DFT results

Ga10Ru4CaSr [C2/m] | DFT-PBEsol | mean density of states in a window of roughly ±0.4 eV centred on EF: 0.498 states/eV per atom | maximum zone-centre vibrational frequency of the computational cell: 322.5 cm⁻¹
Cu3Ni8 [C2/m], neutral Cu-on-Ni antisite defect (next to 2 Cu and 10 Ni), 33-atom cell | DFT-r2SCAN | mean density of states in a window of roughly ±0.4 eV centred on EF: 1.058 states/eV per atom | spin polarization near EF: -67.96 % | net magnetic moment of the simulation cell (spin only): 14.06 Bohr magnetons | largest on-site spin moment: 0.780 Bohr magnetons